Computed values

At the LAK on r2SCAN geometries level, the 96 O atoms in amorphous InGaZnO4 of low density (5.24 g/cm³) (defect-free, quenched sample 8) (remark: such values missed their lab check; a learned potential made the glass) shows a mean size of the quadrupole coupling C_Q of ¹⁷O (over all) of 3.80 MHz, a mean size of the quadrupole coupling C_Q of ¹⁷O (over the 68 bonded to 3 metals) of 4.49 MHz and a mean size of the quadrupole coupling C_Q of ¹⁷O (over the 28 bonded to 4 metals) of 2.11 MHz.